Simulation summary

crystal; symmetry; system; functional; result
Ti4Si3Ge; P2/m; +4.5% uniaxial strain along [100]; DFT (r2SCAN); "lattice constant a 4.514 angstrom; unit cell dimension b 3.624 angstrom; lattice parameter c 7.469 angstrom; mass density 4.752 g cm⁻³; mean NN distance 2.590 angstrom; smallest first-neighbour distance of germanium 2.636 angstrom"
Ge2Bi2S2Te3; R3m; -0.8% biaxial strain in the (0001) plane; r2SCAN+rVV10; "lattice constant a 4.097 angstrom; lattice parameter c 52.18 angstrom; mass density 6.635 g cm⁻³; mean NN distance 2.821 angstrom; smallest first-neighbour distance of sulfur 2.558 angstrom; largest S–ligand distance in the first coordination shell 2.721 angstrom"